Simulation summary

| crystal | case | theory | total aluminum spin population [electrons] | total nitrogen spin population [electrons] | total oxygen spin population [electrons] |
|---|---|---|---|---|---|
| sapphire (Al$_2$O$_3$) | N–N defect pair ($\mathrm{N_{O}}$–$\mathrm{N_{O}}$), charge +1, spin 1/2, about C1 symmetry | r2SCAN on HSE06 geometries | 0.08 | 0.79 | 0.13 |